| Compound | Case | Functional | Remark | Result |
|---|---|---|---|---|
| amorphous InGaZnO4 | Ga atom (neighbours O at 1.80, 1.85 and 1.90 Å; H at 1.60 Å; nearest metal In at 2.95 Å; 1.6 Å from the defect) at an O vacancy holding one H (charge -1; as H on metal; the missing O was bonded to 2 In and 1 Ga; nearest metals Ga at 2.1 Å, Ga at 2.3 Å, In at 2.6 Å, In at 2.8 Å and In at 3.5 Å) | HSE06 ΔSCF on r2SCAN geometries | not checked against measurements; a learned potential made the glass; it may ionize in a larger cell; metals trap two of the electrons, and in HSE06 such forms are almost never as stable as charge +1; without the cell's charged background, about 0.2 eV higher per unit of positive charge | Ga 2p XPS binding energy shift vs. the mean over Ga atoms in the defect-free film -0.24 eV |
| monoclinic Ga2O3 | O interstitial paired with an O interstitial, charge -2, atom: Ga with 5 O at 1.86 to 1.97 Å, 1.9 Å from the defect | PBEsol ΔSCF on r2SCAN geometries | such values missed their lab check, which had only other elements | Ga 2p binding energy shift with respect to the corresponding site in the pristine bulk -0.97 eV; Ga 2p core-level binding energy shift relative to the average over Ga sites in the perfect crystal -0.90 eV |